First-principles data

Within r2SCAN+rVV10, the (110) surface of V3SiC in Cmcm (11.5 Å film) is found to have an E_surf of 3.4 J/m^2.